Computed values

At the DFT-r2SCAN level, Rb2Ag2HfTe4 (C2/m) (+2% biaxial strain in the (001) plane) shows a volume of 33.0 Å³ per atom.
According to DFT-r2SCAN, monoclinic AlCsS$_2$ (C2/c) (-2.25% uniaxial strain along [010]) has a volume of 30.9 Å³ per atom.